scandium-doped wurtzite GaN (33.3% of cation sites), (0001) film at -1% biaxial strain, one quasi-random Ga32Sc16N48 cell, single domain; r²SCAN+rVV10 (remark: not checked against measurements); elastic constant C11: 295 GPa; elastic constant C12: 150 GPa; elastic constant C13: 129 GPa; elastic constant C33: 259 GPa; elastic constant C44: 72 GPa
wurtzite Ga0.75Sc0.25N with Al on 25% of the cation sites, stress-free, one quasi-random Ga24Sc12Al12N48 cell, single domain; r²SCAN+rVV10 (remark: not checked against measurements); elastic constant C11: 312 GPa; elastic constant C12: 145 GPa; elastic constant C13: 123 GPa; elastic constant C33: 264 GPa; elastic constant C44: 88 GPa
As-doped wurtzite Al0.75Sc0.25N (2.08% anion substitution), stress-free, one quasi-random Al36Sc12N47As cell, single domain; PBEsol (remark: not checked against measurements); elastic constant C11: 304 GPa; elastic constant C12: 145 GPa; elastic constant C13: 122 GPa; elastic constant C33: 228 GPa; elastic constant C44: 95 GPa
HfO2 (Pca2₁) doped with Ti at 12.5% of the cation sublattice, (001) film at -2% biaxial strain, one quasi-random Hf28Ti4O64 cell, single domain, axis 1 the long one and 3 along the polarization as counted from fluorite; r2SCAN (remark: not checked against measurements); elastic constant C11: 439 GPa; elastic constant C22: 418 GPa; elastic constant C33: 428 GPa; elastic constant C23: 149 GPa; elastic constant C13: 124 GPa; elastic constant C12: 182 GPa
wurtzite AlN co-doped with Ga (12.5% of cation sites) and La (12.5% of cation sites), stress-free, one quasi-random Al36Ga6La6N48 cell, single domain; r2SCAN (remark: not checked against measurements); elastic constant C11: 301 GPa; elastic constant C12: 128 GPa; elastic constant C13: 105 GPa; elastic constant C33: 308 GPa; elastic constant C44: 84 GPa
wurtzite AlN co-doped with Zn (8.33% of cation sites) and Si (8.33% of cation sites), (0001) film at +3% biaxial strain, one quasi-random Al40Zn4Si4N48 cell, single domain; r2SCAN (remark: not checked against measurements); elastic constant C11: 338 GPa; elastic constant C12: 93 GPa; elastic constant C13: 101 GPa; elastic constant C33: 296 GPa; elastic constant C44: 125 GPa
HfO2 (Pca2₁) doped with Ti at 6.25% of the cation sublattice, (111) film at -2% biaxial strain, one quasi-random Hf30Ti2O64 cell, single domain, axis 1 the long one and 3 along the polarization as counted from fluorite; r2SCAN (remark: not checked against measurements); elastic constant C11: 431 GPa; elastic constant C22: 428 GPa; elastic constant C33: 413 GPa; elastic constant C23: 141 GPa; elastic constant C13: 129 GPa; elastic constant C12: 172 GPa
Hf0.5Zr0.5O2:Sm (Pca2₁, 6.25% cation-site substitution, 1.56% of O sites vacant for charge balance), stress-free, one quasi-random Hf15Zr15Sm2O63 cell, single domain, axis 1 the long one and 3 along the polarization as counted from fluorite; r2SCAN (remark: not checked against measurements); elastic constant C11: 346 GPa; elastic constant C22: 376 GPa; elastic constant C33: 373 GPa; elastic constant C23: 123 GPa; elastic constant C13: 106 GPa; elastic constant C12: 135 GPa
La-doped wurtzite AlN with La on 16.7% of cation sites, confined to alternate (0001) planes, stress-free, Al40La8N48 cell, single domain; r2SCAN (remark: not checked against measurements); elastic constant C11: 280 GPa; elastic constant C12: 118 GPa; elastic constant C13: 99 GPa; elastic constant C33: 317 GPa; elastic constant C44: 65 GPa
wurtzite Al0.67Sc0.33N with Ca on 2.08% of the cation sites and O on 2.08% of the anion sites, stress-free, one quasi-random Al31Sc16CaN47O cell, single domain; r2SCAN (remark: not checked against measurements); elastic constant C11: 302 GPa; elastic constant C12: 146 GPa; elastic constant C13: 131 GPa; elastic constant C33: 199 GPa; elastic constant C44: 101 GPa
polar orthorhombic (Pca21) Hf0.5Zr0.5O2 with Si on 6.25% of the cation sites and uncompensated vacancies on 3.12% of the O sites, stress-free, one quasi-random Hf15Zr15Si2O62 cell, single domain, axis 1 the long one and 3 along the polarization as counted from fluorite; HSE06 (remark: not checked against measurements; the polar phase is strongly distorted); elastic constant C11: 255 GPa; elastic constant C22: 369 GPa; elastic constant C33: 362 GPa; elastic constant C23: 115 GPa; elastic constant C13: 60 GPa; elastic constant C12: 102 GPa
wurtzite GaN co-doped with Mg (25% of cation sites) and Nb (12.5% of cation sites), stress-free, one quasi-random Ga30Mg12Nb6N48 cell, single domain; HSE06 (remark: not checked against measurements); elastic constant C11: 285 GPa; elastic constant C12: 120 GPa; elastic constant C13: 99 GPa; elastic constant C33: 259 GPa; elastic constant C44: 78 GPa
lutetium-doped wurtzite GaN (33.3% of cation sites), (0001) film at +1% biaxial strain, one quasi-random Ga32Lu16N48 cell, single domain; LDA (remark: not checked against measurements); elastic constant C11: 257 GPa; elastic constant C12: 132 GPa; elastic constant C13: 122 GPa; elastic constant C33: 209 GPa; elastic constant C44: 75 GPa
wurtzite AlN with Be on 25% of the cation sites and Sn on 25% of the cation sites, stress-free, one quasi-random Al24Be12Sn12N48 cell, single domain; HSE06 (remark: not checked against measurements); elastic constant C11: 323 GPa; elastic constant C12: 111 GPa; elastic constant C13: 106 GPa; elastic constant C33: 321 GPa; elastic constant C44: 100 GPa
lutetium-doped wurtzite AlN (33.3% of cation sites), (0001) film at -2% biaxial strain, one quasi-random Al32Lu16N48 cell, single domain; r2SCAN (remark: not checked against measurements); elastic constant C11: 298 GPa; elastic constant C12: 148 GPa; elastic constant C13: 130 GPa; elastic constant C33: 270 GPa; elastic constant C44: 74 GPa
wurtzite ZnO with Be on 25% of the cation sites, stress-free, one quasi-random Zn36Be12O48 cell, single domain; HSE06 (remark: not checked against measurements); elastic constant C11: 244 GPa; elastic constant C12: 124 GPa; elastic constant C13: 106 GPa; elastic constant C33: 234 GPa; elastic constant C44: 56 GPa
wurtzite AlN co-doped with Mg (16.7% of cation sites) and Ta (8.33% of cation sites), (0001) film at 0% biaxial strain, one quasi-random Al36Mg8Ta4N48 cell, single domain; r2SCAN (remark: not checked against measurements); elastic constant C11: 339 GPa; elastic constant C12: 131 GPa; elastic constant C13: 110 GPa; elastic constant C33: 285 GPa; elastic constant C44: 105 GPa
w-Al0.75Sc0.25N with 6.25% Hf and 2.08% compensating vacancies on the cation sublattice, stress-free, one quasi-random Al32Sc12Hf3N48 cell, single domain; LDA (remark: not checked against measurements); elastic constant C11: 302 GPa; elastic constant C12: 161 GPa; elastic constant C13: 135 GPa; elastic constant C33: 200 GPa; elastic constant C44: 106 GPa
polar orthorhombic (Pca21) ZrO2 with Sr on 3.12% of the cation sites and Ta on 6.25% of the cation sites, stress-free, one quasi-random Zr29Ta2SrO64 cell, single domain, axis 1 the long one and 3 along the polarization as counted from fluorite; PBEsol (remark: not checked against measurements); elastic constant C11: 349 GPa; elastic constant C22: 363 GPa; elastic constant C33: 348 GPa; elastic constant C23: 123 GPa; elastic constant C13: 108 GPa; elastic constant C12: 141 GPa
Hf0.5Zr0.5O2:La (Pca2₁, 6.25% cation-site substitution, 1.56% of O sites vacant for charge balance), (001) film at +2% biaxial strain, one quasi-random Hf15Zr15La2O63 cell, single domain, axis 1 the long one and 3 along the polarization as counted from fluorite; r²SCAN+rVV10 (remark: not checked against measurements); elastic constant C11: 231 GPa; elastic constant C22: 338 GPa; elastic constant C33: 331 GPa; elastic constant C23: 104 GPa; elastic constant C13: 69 GPa; elastic constant C12: 70 GPa
wurtzite AlN co-doped with Sr (12.5% of cation sites) and Zr (12.5% of cation sites), stress-free, one quasi-random Al36Sr6Zr6N48 cell, single domain; PBEsol (remark: not checked against measurements); elastic constant C11: 260 GPa; elastic constant C12: 122 GPa; elastic constant C13: 106 GPa; elastic constant C33: 238 GPa; elastic constant C44: 74 GPa
Gd–Ti co-doped polar o-phase Hf0.5Zr0.5O2 (Pca2_1) with Gd on 12.5% and Ti on 6.25% of cation sites, compensated by vacancies on 3.12% of O sites, stress-free, one quasi-random Hf13Zr13Gd4Ti2O62 cell, single domain, axis 1 the long one and 3 along the polarization as counted from fluorite; LDA (remark: not checked against measurements; the polar phase is strongly distorted); elastic constant C11: 355 GPa; elastic constant C22: 394 GPa; elastic constant C33: 385 GPa; elastic constant C23: 137 GPa; elastic constant C13: 121 GPa; elastic constant C12: 153 GPa
Hf0.75Zr0.25O2:Sr (Pca2₁, 6.25% cation-site substitution, 3.12% of O sites vacant for charge balance), stress-free, one quasi-random Hf23Zr7Sr2O62 cell, single domain, axis 1 the long one and 3 along the polarization as counted from fluorite; r²SCAN+rVV10 (remark: not checked against measurements); elastic constant C11: 364 GPa; elastic constant C22: 353 GPa; elastic constant C33: 357 GPa; elastic constant C23: 116 GPa; elastic constant C13: 113 GPa; elastic constant C12: 141 GPa
Hf0.5Zr0.5O2:Lu (Pca2₁, 6.25% cation-site substitution, 1.56% of O sites vacant for charge balance), (111) film at 0% biaxial strain, one quasi-random Hf15Zr15Lu2O63 cell, single domain, axis 1 the long one and 3 along the polarization as counted from fluorite; PBEsol (remark: not checked against measurements); elastic constant C11: 364 GPa; elastic constant C22: 375 GPa; elastic constant C33: 373 GPa; elastic constant C23: 128 GPa; elastic constant C13: 117 GPa; elastic constant C12: 148 GPa